Calculations on TaAu5 (space group C2/m) (at 6 GPa) with DFT-PBEsol (remark: without LO-TO splitting) yield a top zone-centre optical mode of 173 cm^-1.